We ran rev-vdW-DF2 on the transition state for diffusion of C into the Ni/Si-terminated NiSi(010) surface (axes b < a < c, 1.7 C atoms/nm², between its most stable site up to 2.15 Å deep and that 2.15 to 4.3 Å deep) (remark: the saddle leads to a state with a displaced host atom) and found that its C height above the topmost atoms of the clean surface is -2.26 Å, its shortest C–Si distance is 1.87 Å, its shortest C–Ni distance is 1.94 Å and its net Bader charge of C is -1.73 e.